According to r2SCAN+rVV10, Ba3SiO5(112) deposited on LiTa3O8(110) has a W_sep of 1.02 J m-2. According to r2SCAN+rVV10, the TiN(001)/LiCl(001) (rock salt structure) interface (remark: this method failed a lab check: a work of adhesion's change between two substrates) has a W_sep of 0.37 J m-2. According to r2SCAN+rVV10, P4/nmm WO3(001) on P-43m Cu3VS4(100) has a W_sep of 0.34 J m-2 and an interface dipole of 0.86 eV. According to r2SCAN+rVV10, NbP(001) deposited on AlF3(10-14) (remark: this method failed a lab check: work of separation) has a W_sep of 0.19 J m-2.